We ran r2SCAN meta-GGA on RuBi$_2$ in No. 58 and found that its density of states within about 0.4 eV of the Fermi level is 0.322 states/eV per atom, its shear modulus (Hill average) is 64.08 GPa, its Young's modulus (Hill average) is 159.2 GPa, its Poisson's ratio (Hill average) is 0.242, its longitudinal speed of sound in a polycrystal is 3.972 km/s and its transverse speed of sound in a polycrystal is 2.317 km/s. We ran optB86b-vdW on SnHfNb2S8 in P2/m and found that its density of states within about 0.4 eV of the Fermi level is 0.430 states/eV per atom. When Pt substituting for Ni (next to 10 Ni and 2 Rh) in RhNi7 in Fm-3m (1 in 28) is calculated with r2SCAN meta-GGA, the density of states within about 0.4 eV of the Fermi level is 1.151 states/eV per atom, the spin polarisation near the Fermi level is -65.73 %, the net spin moment of the cell is 24.01 μB and the largest spin moment on one atom is 0.896 μB. We ran HSE06 hybrid DFT on a neutral vacancy on the Al sublattice (VAl) in NbPd$_5$Al in No. 123 (28-atom simulation cell) and found that its density of states within about 0.4 eV of the Fermi level is 0.173 states/eV per atom. When Zr4Se2Te3S3 in Cm is calculated with vdW-DF-cx, the density of states within about 0.4 eV of the Fermi level is 0.168 states/eV per atom. When substitutional Pt on the Pd site (Pt$_\text{Pd}$) in V$_7$Pd in No. 139 (1-in-4 replacement) is calculated with SG4, the density of states within about 0.4 eV of the Fermi level is 1.040 states/eV per atom. We ran r2SCAN meta-GGA on a neutral vacancy on the Zn sublattice (VZn) (14-fold site) in Ru$_4$Zn$_2$SnGe in No. 123 (32-atom simulation cell) and found that its density of states within about 0.4 eV of the Fermi level is 0.968 states/eV per atom. When WMo2VS8 in P-6m2 is calculated with DFT (PBEsol), the density of states within about 0.4 eV of the Fermi level is 0.156 states/eV per atom, the spin polarisation near the Fermi level is -19.29 % and the largest spin moment on one atom is 0.890 μB.